Formula; Space group; Functional; Bulk modulus [GPa]
orthorhombic OsIn₂; Fddd; PET-OMAD-S (machine-learned potential); 149
rhombohedral YAlCO; R-3m; SevenNet-0 (machine-learned potential); 146
hexagonal TiPtSi; P-62m; PET-OMat-S (machine-learned potential); 183
CaMg3Hf4Co6; Pm; PET-OMat-S (machine-learned potential); 97